First-principles data

reaction TaH3(cyclo[CCHCHCHCH])(Cp)* → TaH3(Cp)* + cyclo[CCHCHCHCH]* on N-terminated ε-TaN(10-11) / rev-vdW-DF2 (remark: this method missed its lab check; an adsorbate's ring lies on the surface, and has nearly left its metal; the saddle has no imaginary mode on a rigid slab; the barrier may be too low, as DFT didn't follow the whole path) / activation barrier from the adsorbed reactant 1.31 eV
reaction Ru(Me-amd)2(CO)2* → Ru(CH3NC(CH3)NCH2)(Me-amd)(CO)2* + H* on Al-terminated RuAl(100) precovered with 22.3 Ru per nm², 1.61 nm² cell, Me-amd: N,N'-dimethylacetamidinate / r2SCAN+rVV10//rev-vdW-DF2 (remark: the same calculation in rev-vdW-DF2 missed its lab check on clean surfaces' barriers; may include the slab's own magnetism; an adsorbed state may be short-lived; the search may have missed a lower arrangement of the layer) / activation barrier from the adsorbed reactant 0.53 eV
elementary step CH3CNCH3* + * → CH3N* + CH3C* on Al-terminated NiAl(100) / optB88-vdW//rev-vdW-DF2 (remark: the same calculation in rev-vdW-DF2 missed its lab check) / activation barrier from the adsorbed reactant 0.85 eV
RhCl(CO)2(ads) → Rh(CO)2(ads) + Cl(ads) on Rh(211) at a NH precoverage of 7.5 nm⁻², 1.07 nm² cell / optB88-vdW//rev-vdW-DF2 (remark: the same calculation in rev-vdW-DF2 missed its lab check on clean surfaces' barriers; the layer rearranges into a higher form than its reference, and a lower one may exist; an adsorbed state may be short-lived) / activation barrier from the adsorbed reactant 0.01 eV
the reaction Ru(chd)(CO)3* → Ru(chd)(CO)2* + CO* on Ru(10-15), chd: 1,3-cyclohexadiene / RPBE//rev-vdW-DF2 (remark: the barrier may be far too high, as the path may not begin at the reactant's lowest pose; it probably has a faster way to split) / activation barrier from the adsorbed reactant 0.61 eV
the reaction Al(CH3)3Br* → Al(CH3)3* + Br* on Al-terminated D023-ZrAl3(110) / rev-vdW-DF2 (remark: this method missed its lab check; only an estimate, as no saddle converged) / activation barrier from the adsorbed reactant 0.09 eV
reaction Ti(N(CH3)2)3(Cp)* → Ti(N(CH3)2)3* + (Cp)* on Si-terminated C49-TiSi2(021) (axes a < c < b) / rev-vdW-DF2 (remark: this method missed its lab check; only an estimate, as no saddle converged) / activation barrier from the adsorbed reactant 0.83 eV / energy of the transition state relative to the gas-phase reactant -0.39 eV
CHCHCCHCCH* fragmentation step giving CHCCHCCH* + CH* on an Ir(100) slab / optB88-vdW//rev-vdW-DF2 (remark: the same calculation in rev-vdW-DF2 missed its lab check) / activation barrier from the adsorbed reactant 1.11 eV
the reaction cyclo[CH(SiI2)CHCHCHCH]* → cyclo[CH(SiI)CHCHCHCH]* + I* on Si-terminated Mo5Si3(110) / optB88-vdW//rev-vdW-DF2 (remark: the same calculation in rev-vdW-DF2 missed its lab check; only an estimate, as no saddle converged) / activation barrier from the adsorbed reactant 0.20 eV
surface reaction Si3H8* → SiH3SiH2SiH2* + H* over PtSi(011), Si-terminated, axes b < a < c, with a preadsorbed F density of 5.1 per nm², 1.58 nm² cell / rev-vdW-DF2 (remark: this method missed its lab check on clean surfaces' barriers; it may split as it lands) / activation barrier from the adsorbed reactant 0.39 eV
reaction Mo(CH2CHCH2)Cp(CO)2* → Mo(CH2CHCH2)Cp(CO)* + CO* on Mo(321) precovered with 10.8 H per nm², 1.67 nm² cell / rev-vdW-DF2 (remark: this method missed its lab check on clean surfaces' barriers; an adsorbate's ring lies on the surface, and has nearly left its metal; the saddle has no imaginary mode on a rigid slab) / activation barrier from the adsorbed reactant 0.33 eV
single CH3CH(CH3)O elimination, TiO(CH3CH(CH3)O)2* → TiO(CH3CH(CH3)O)* + CH3CH(CH3)O*, on N/Ti-terminated TiN(100) / r2SCAN+rVV10//rev-vdW-DF2 (remark: the same calculation in rev-vdW-DF2 missed its lab check) / activation barrier from the adsorbed reactant 1.98 eV
elementary step Ni(CH2CHCH2)2* → Ni(CH2CHCH2)(CH2CHCH)* + H* on the Si termination of NiSi2(111) at 15.6 nm⁻² Ni precoverage, 1.15 nm² cell / RPBE//rev-vdW-DF2 (remark: an adsorbed state may be short-lived; the barrier may be too low, as DFT didn't follow the whole path) / activation barrier from the adsorbed reactant 0.59 eV
the reaction SiH3N(CH3)2* → N(CH3)2* + SiH3* on Si-terminated CoSi2(111) precovered with 3.4 acac per nm², 1.49 nm² cell, acac: acetylacetonate / RPBE//rev-vdW-DF2 (remark: the surface itself rearranges; the layer rearranges into a lower form than its reference; an adsorbed state may be short-lived; it may split as it lands; the layer has a lower arrangement that the search missed; counts from the reactant's rearranged layer; the top may be too high, as its layer is in a higher form than the reactant's; the reactant is unbound in this method, so this means little) / activation barrier from the adsorbed reactant 3.67 eV
reaction SiH3N(CH3)2* → N(CH3)2* + SiH3* on Co/Si-terminated CoSi(100) precovered with 3.4 N(CH3)2 per nm², 1.17 nm² cell / r2SCAN+rVV10//rev-vdW-DF2 (remark: the same calculation in rev-vdW-DF2 missed its lab check on clean surfaces' barriers; the layer rearranges into a higher form than its reference, and a lower one may exist; it may split as it lands; the barrier may be too high, as the path starts above the reactants' lowest state; the slab's lower magnetic state isn't used) / activation barrier from the adsorbed reactant 1.49 eV
the reaction NiCp2* → Ni(cyclo[CCHCHCHCH])(Cp)* + H* on Ni/Si-terminated NiSi(111) precovered with 5.2 CH3 per nm², 1.54 nm² cell / r2SCAN+rVV10//rev-vdW-DF2 (remark: the same calculation in rev-vdW-DF2 missed its lab check on clean surfaces' barriers; the barrier may be too high, as the path starts above the reactants' lowest state; the layer rearranges into a higher form than its reference, and a lower one may exist) / activation barrier from the adsorbed reactant 1.42 eV / energy of the transition state relative to the gas-phase reactant 1.04 eV / energy of the transition state less that on the clean surface, both relative to the gas 1.89 eV
reaction Hf(NH2)CpCl2* → HfCp(NH)Cl2* + H* on Hf/N-terminated HfN(100) / r2SCAN+rVV10//rev-vdW-DF2 (remark: the same calculation in rev-vdW-DF2 missed its lab check; the barrier may be too low, as DFT didn't follow the whole path) / activation barrier from the adsorbed reactant 1.31 eV
reaction Ti(CH3NCH2)(N(CH3)2)* → Ti(N(CH3)2)* + CH3NCH2* on Si/Ti-terminated Ti5Si3(0001) / RPBE//rev-vdW-DF2 (remark: the program warned about an electronic state) / activation barrier from the adsorbed reactant 0.75 eV
the reaction AlCl3* → AlCl2* + Cl* on Al/Sc-terminated Al3Sc(111) precovered with 4.3 N(CH3)2 per nm², 1.16 nm² cell / r2SCAN+rVV10//rev-vdW-DF2 (remark: the same calculation in rev-vdW-DF2 missed its lab check on clean surfaces' barriers; the layer rearranges into a higher form than its reference, and a lower one may exist; the saddle has no imaginary mode on a rigid slab; the surface itself rearranges) / activation barrier from the adsorbed reactant 0.42 eV
reaction TiCpCl3* → Ti(cyclo[CCHCHCHCH])Cl3* + H* on Al-terminated γ-TiAl(110) precovered with 17.5 Al per nm², 1.37 nm² cell / optB88-vdW//rev-vdW-DF2 (remark: the same calculation in rev-vdW-DF2 missed its lab check on clean surfaces' barriers; an adsorbed state may be short-lived; the barrier may be too low, as DFT didn't follow the whole path; the saddle is mainly another motion than the bond's breaking) / activation barrier from the adsorbed reactant 1.19 eV
reaction Cu(hfac)(cod)* → Cu(cod)* + hfac* on Al-terminated θ-CuAl2(001) precovered with 13.7 H per nm², 1.83 nm² cell, cod: 1,5-cyclooctadiene, hfac: hexafluoroacetylacetonate / optB88-vdW//rev-vdW-DF2 (remark: the same calculation in rev-vdW-DF2 missed its lab check on clean surfaces' barriers; the surface itself rearranges; the layer rearranges into a higher form than its reference, and a lower one may exist; an adsorbed state may be short-lived; it may split as it lands; the barrier may be too high, as the path starts above the reactants' lowest state; the saddle has no imaginary mode on a rigid slab; may include a further rebuilding of the surface) / activation barrier from the adsorbed reactant 0.61 eV
TaF5(ads) → TaF4(ads) + F(ads) on Si-terminated TaSi2(10-12), N(CH3)2-precovered at 3.9 nm⁻², 1.53 nm² cell / RPBE//rev-vdW-DF2 (remark: the layer rearranges into a higher form than its reference, and a lower one may exist; the reactant is unbound in this method, so this means little) / activation barrier from the adsorbed reactant 2.91 eV
MoF3* → MoF2* + F* on the Si-terminated (10-11) surface of hexagonal MoSi2 / optB88-vdW//rev-vdW-DF2 (remark: the same calculation in rev-vdW-DF2 missed its lab check; the surface itself rearranges; a bond is so stretched that an adsorbate may be little more than its pieces; the saddle has no imaginary mode on a rigid slab; the path may not begin at the reactant's pose) / activation barrier from the adsorbed reactant 0.24 eV
the reaction AlH3(N(CH3)3)* → AlH2(N(CH3)3)* + H* on Al/Co-terminated CoAl(110) precovered with 3.3 CH2CHCH2 per nm², 0.91 nm² cell / RPBE//rev-vdW-DF2 / activation barrier from the adsorbed reactant 0.27 eV / energy of the transition state relative to the gas-phase reactant -1.05 eV / energy of the transition state less that on the clean surface, both relative to the gas 1.39 eV